First-principles data

crystal; symmetry; case; theory; work function [eV]
Ag2Pd3Y3; P6_3/mcm, hexagonal; (10-11) surface, d_slab = 6.6 Å; HSE06; 3.23
LaNi2GeSb; P4/nmm; (110) surface, 8.6 Å film; PBEsol; 4.07
Mg2Sn2Sr; P4/nmm, tetragonal; (100) surface, d_slab = 4.7 Å; r2SCAN; 3.35
NbNi2Zn3; P4/mmm, tetragonal; (101) surface, d_slab = 10.9 Å; r²SCAN-L; 4.44